Computed values

rev-vdW-DF2 predicts that the loss of one H atom from adsorbed Ru(C2H5) to the Ru(0001) surface, leaving Ru(C2H4)* and H* (remark: the barrier may be too low, as DFT didn't follow the whole path) has a TS C···H distance (bond cleavage) of 1.53 angstrom, an absolute value of the transition-state imaginary frequency, frozen slab of 800 cm-1, a net Bader charge of the adsorbate at the transition state of 0.07 e and an E_ZPE(TS) − E_ZPE(IS) of -0.08 eV. rev-vdW-DF2 gives the formation of CH3C(O)CHC(CH2)O* + OH* from acac* + O* on the Rh(211) facet (acac: acetylacetonate) (remark: a lower path, on which other bonds change too, may exist; the barrier may be too low, as DFT didn't follow the whole path) a TS C···H distance (bond cleavage) of 1.47 angstrom, a hydrogen-oxygen distance in the activated complex (bond being formed) of 1.16 angstrom, an absolute value of the transition-state imaginary frequency, frozen slab of 1003 cm-1, a net Bader charge of the adsorbate at the transition state of -1.28 e and an E_ZPE(TS) − E_ZPE(IS) of -0.13 eV.